DFT results

Crystal	Symmetry	System	Theory	Remark	Result
baddeleyite-type HfO2	-	lutetium–copper defect pair (Lu_Hf–Cu_i), defect charge of -2	r²SCAN	-	2-atom average of the O net atomic charge (Bader) at 3.2 Å from the defect center -1.33 e; QTAIM charge of a single Hf atom 3.3 Å away from the defect centre 2.61 e; QTAIM charge of a single O atom 3.3 Å away from the defect centre -1.37 e; QTAIM charge of a single Hf atom 3.5 Å away from the defect centre 2.46 e; QTAIM charge of a single O atom 3.5 Å away from the defect centre -1.35 e; QTAIM charge of a single Hf atom 4.0 Å away from the defect centre 2.56 e
Hf1 O4 Zr1	Pc	lanthanum–scandium defect pair (La_Zr–Sc_Hf), polar orthorhombic phase, Hf and Zr in alternate (001) planes, charge 0, atom: O with 1 O at 1.49 Å, 1 Sc at 2.14 Å, 1 Zr at 2.15 Å and 1 La at 2.55 Å, 2.1 Å from the defect	r²SCAN	-	QTAIM atomic charge of O in the ground state -0.74 e; O Bader charge variation ΔQ with respect to the perfect lattice 0.58 e
α-quartz SiO2	-	gallium–sodium defect pair (Ga_Si–Na_i), defect charge of 0	r²SCAN	-	QTAIM charge of a single O atom 1.4 Å away from the defect centre -1.52 e; QTAIM charge of a single O atom 1.5 Å away from the defect centre -1.52 e; QTAIM charge of a single Si atom 2.7 Å away from the defect centre 3.24 e; QTAIM charge of a single O atom 2.7 Å away from the defect centre -1.49 e; QTAIM charge of a single Si atom 2.8 Å away from the defect centre 3.25 e; QTAIM charge of a single O atom 2.9 Å away from the defect centre -1.48 e
(0001) face of hexagonal-phase La2O3 after hydroxylation, with OH at an areal density of 10.0 nm⁻²	-	surface O atom (bonded to H and 2 La, and to Zr of the adsorbate; level with the adsorbate-free surface's top heavy atom) beside the adsorbed product of the step O-Zr(NMe2)3* + H2O → O-Zr(NMe2)2(OH)* + HNMe2 (earlier: Zr(NMe2)4 binds at O-H and loses NMe2 as HNMe2), 0.83 nm⁻² coverage	r²SCAN on r²SCAN+rVV10 geometries	one of several forms of this termination; the surface is metastable, as it has a lower form; the product may have lower forms; a little less sure, as it converged slowly	Bader charge on O in the core-hole state, including the charge of the hole -0.86 e
monoclinic ZrO2	P2_1/c	germanium–tantalum defect pair (Ge_Zr–Ta_Zr), defect charge of +1	r²SCAN	-	QTAIM charge of a single O atom 1.0 Å away from the defect centre -1.28 e; QTAIM charge of a single O atom 1.7 Å away from the defect centre -1.25 e; QTAIM charge of a single O atom 2.4 Å away from the defect centre -1.32 e; QTAIM charge of a single O atom 2.5 Å away from the defect centre -1.25 e; QTAIM charge of a single O atom 2.6 Å away from the defect centre -1.33 e; QTAIM charge of a single O atom 2.9 Å away from the defect centre -1.34 e